DFT results

| Compound | Space group | Theory | Bulk modulus K [GPa] |
|---|---|---|---|
| BaPdPO6 | P312, #149 | SevenNet-0 (machine-learned potential) | 95 |